rhombohedral V6Ni7 (R-3m), neutral vacancy on the vanadium sublattice (v_V) (14-fold site), supercell of 52 atoms; PBEsol; D(E) averaged from about 0.4 eV below to about 0.4 eV above EF: 1.247 states/eV per atom; electron spin polarization in an energy window around EF: 1.44 %; total spin magnetic moment of the cell: 9.831 μB; largest atomic spin magnetic moment: 0.959 μB
TiMoNi2Al4 (Pmm2); r²SCAN; D(E) averaged from about 0.4 eV below to about 0.4 eV above EF: 0.618 states/eV per atom
cubic columbium (Nb) (Fd-3m); r²SCAN; D(E) averaged from about 0.4 eV below to about 0.4 eV above EF: 1.006 states/eV per atom
rhombohedral Sn3Te4 (R-3m), bismuth-for-tin substitution (BiSn) (site 2 of 2), 1 out of 12; HSEsol; D(E) averaged from about 0.4 eV below to about 0.4 eV above EF: 0.425 states/eV per atom
tetragonal V7Sn (I4/mmm); SCAN+rVV10; D(E) averaged from about 0.4 eV below to about 0.4 eV above EF: 1.110 states/eV per atom
tetragonal MnFeCo2Ni4 (P-4m2), palladium-for-nickel substitution (PdNi) (next to 4 Co, 2 Fe, 2 Mn and 4 Ni), 1 out of 16; PBEsol; D(E) averaged from about 0.4 eV below to about 0.4 eV above EF: 1.088 states/eV per atom; electron spin polarization in an energy window around EF: -7.32 %; total spin magnetic moment of the cell: 43.26 μB; largest atomic spin magnetic moment: 2.932 μB
tetragonal Zr2CrZn (P4/mmm), titanium-for-chromium substitution (TiCr), 1 out of 8; r²SCAN (remark: doubtful); D(E) averaged from about 0.4 eV below to about 0.4 eV above EF: 0.771 states/eV per atom; electron spin polarization in an energy window around EF: -23.78 %; total spin magnetic moment of the cell: 10.22 μB; largest atomic spin magnetic moment: 2.974 μB
orthorhombic NbW2MoS8 (Pmm2), neutral native niobium interstitial (Nb_i), supercell of 24 atoms; LDA (remark: doubtful: the cells may differ in a second way, such as a distortion that only some of them made, so their differences needn't come from the stated change); D(E) averaged from about 0.4 eV below to about 0.4 eV above EF: 0.271 states/eV per atom
orthorhombic VIn15 (Fmm2), intermediate pair configuration; LDA; D(E) averaged from about 0.4 eV below to about 0.4 eV above EF: 0.552 states/eV per atom; electron spin polarization in an energy window around EF: 12.79 %; total spin magnetic moment of the cell: 5.693 μB; largest atomic spin magnetic moment: 2.958 μB
tetragonal Hf4RhAu (P4/mmm), neutral vacancy on the hafnium sublattice (VHf) (12-fold site), supercell of 24 atoms; rev-vdW-DF2; D(E) averaged from about 0.4 eV below to about 0.4 eV above EF: 0.849 states/eV per atom
monoclinic Co2AlSi (P2_1); r2SCAN+rVV10; D(E) averaged from about 0.4 eV below to about 0.4 eV above EF: 0.371 states/eV per atom; electron spin polarization in an energy window around EF: -22.70 %; largest atomic spin magnetic moment: 0.649 μB
tetragonal Ba8Bi5Se (I-4), neutral interstitial helium (He_i), supercell of 28 atoms; r²SCAN; D(E) averaged from about 0.4 eV below to about 0.4 eV above EF: 0.644 states/eV per atom
monoclinic ordered TiSe2.5S0.5 (Pm); LDA; D(E) averaged from about 0.4 eV below to about 0.4 eV above EF: 0.177 states/eV per atom
hexagonal Hf4C2SbAs (P-6m2), zirconium-for-hafnium substitution (ZrHf) (site 1 of 2), 1 out of 16; r²SCAN; D(E) averaged from about 0.4 eV below to about 0.4 eV above EF: 0.416 states/eV per atom
trigonal BaRuPtO6 (P312); PBEsol; D(E) averaged from about 0.4 eV below to about 0.4 eV above EF: 0.440 states/eV per atom; electron spin polarization in an energy window around EF: 38.15 %; largest atomic spin magnetic moment: 1.054 μB
tetragonal Sc2Ga2Al (P4/mbm), neutral vacancy on the aluminum sublattice (VAl), supercell of 30 atoms; PBEsol; D(E) averaged from about 0.4 eV below to about 0.4 eV above EF: 0.541 states/eV per atom
Zr3Ti2Ir3 (P63/mcm), neutral Ti-on-Ir antisite, 32-atom cell; r2SCAN+SOC; D(E) averaged from about 0.4 eV below to about 0.4 eV above EF: 0.974 states/eV per atom
tetragonal CaAu2Si2 (I4/mmm); HSE06; D(E) averaged from about 0.4 eV below to about 0.4 eV above EF: 0.238 states/eV per atom
Cu2InO4 (I41/a), neutral In-on-Cu antisite, 28-atom cell; r²SCAN; D(E) averaged from about 0.4 eV below to about 0.4 eV above EF: 0.211 states/eV per atom; electron spin polarization in an energy window around EF: 80.80 %; total spin magnetic moment of the cell: 4 μB; largest atomic spin magnetic moment: 0.518 μB
triclinic AgCu2O4 (P-1); r²SCAN; D(E) averaged from about 0.4 eV below to about 0.4 eV above EF: 0.432 states/eV per atom
orthorhombic Sr5In3 (Fmmm); TASK; D(E) averaged from about 0.4 eV below to about 0.4 eV above EF: 0.790 states/eV per atom
orthorhombic LaOs2B2 (Fddd); SCAN+rVV10; D(E) averaged from about 0.4 eV below to about 0.4 eV above EF: 0.418 states/eV per atom
orthorhombic MnSn2SbO8 (Cmmm), bismuth-for-tin substitution (BiSn), 1 out of 4; HSE06; D(E) averaged from about 0.4 eV below to about 0.4 eV above EF: 0.018 states/eV per atom; total spin magnetic moment of the cell: 7 μB; largest atomic spin magnetic moment: 3.475 μB
In3NAsSb (Imm2); HSEsol; D(E) averaged from about 0.4 eV below to about 0.4 eV above EF: 0.114 states/eV per atom